First-principles data

compound  symmetry  system  experiment  method  result
Ti5O6  Cm, #8  -  TiO1.20 (alloy, cubic, Fm-3m): density 4.803 g/cm³ (298 K, macroscopic density, quenched from 1000 C, vacancy-containing)  r²SCAN+U  density 4.75 g/cm³; energy above competing phases 42 meV/atom
CsGe2Nb8Te8  P4/m, #83  non-spin-polarized  -  r²SCAN+rVV10  density 6.50 g/cm³; cohesive energy 5.06 eV/atom; states at Fermi level 0.124 per eV per atom
Rh15Ni48Y  P-6m2, #187  -  -  DFT-r2SCAN  density 9.91 g/cm³; energy above competing phases 58 meV/atom; cohesive energy 4.81 eV/atom; states at Fermi level 1.32 per eV per atom
BaSc2Hf4Se12  P-31m  -  -  r²SCAN+rVV10  density 5.98 g/cm³; energy above competing phases 19 meV/atom; cohesive energy 5.42 eV/atom
PtNb2Te4  C2/m, #12  -  -  DFT-r2SCAN  density 8.81 g/cm³; energy above competing phases 132 meV/atom; cohesive energy 4.38 eV/atom; states at Fermi level 0.48 per eV per atom
Sn3O4  Pca21, #29  -  -  r²SCAN+rVV10  density 6.16 g/cm³; energy above competing phases 51 meV/atom; cohesive energy 4.74 eV/atom
Pd2Se3  Pmmn, #59  -  -  r²SCAN+rVV10  density 6.30 g/cm³; energy above competing phases 35 meV/atom; cohesive energy 3.69 eV/atom
CaSiAs2  I-42d, #122  -  -  DFT-r2SCAN  density 3.75 g/cm³; energy above competing phases 74 meV/atom; cohesive energy 3.81 eV/atom
MnFe3AuN4  Cm  -  -  DFT-r2SCAN  density 7.57 g/cm³; cohesive energy 4.51 eV/atom; states at Fermi level 0.466 per eV per atom
OsRuS4  P21/c, #14  -  -  rev-vdW-DF2  density 7.75 g/cm³; energy above competing phases -1 meV/atom
GaRh3Sb  P4/nmm, #129  -  -  DFT-r2SCAN  density 10.20 g/cm³; energy above competing phases 7 meV/atom; cohesive energy 4.83 eV/atom; states at Fermi level 0.29 per eV per atom
RuHf31O64  P1, #1  -  -  DFT-r2SCAN  density 10.35 g/cm³; energy above competing phases 35 meV/atom; cohesive energy 7.70 eV/atom